Simulation summary

* 4H-SiC, hydrogen at an interstitial site, 4H host, orientation-averaged, 1×10²⁰ defects per cm³ in charge state +1, scattering by free electrons and holes omitted: HSE06 (partly with r2SCAN force constants) + T-matrix and Boltzmann transport (remark: the same calculation in r2SCAN missed its lab check on dopants that give free carriers; the defect's scattering is probably a little low; rough, as an atom is too loosely held to be harmonic) lattice thermal conductivity at 300 K (free paths limited by boundaries to 20 nm) 28.6 W/(m K), lattice thermal conductivity at 300 K (free paths limited by boundaries to 100 nm) 70.0 W/(m K), lattice thermal conductivity at 300 K (free paths limited by boundaries to 1000 nm) 130 W/(m K)
* wurtzite BeO in P63mc, interstitial H, charge -1, no free-carrier scattering, 1e20 defects/cm³: r2SCAN + T-matrix and Boltzmann transport (remark: this method missed its lab check on dopants that give free carriers; the defect's scattering is probably a little low) lattice thermal conductivity at 300 K (perpendicular to c) 188 W/(m K), lattice thermal conductivity at 300 K (along c) 196 W/(m K)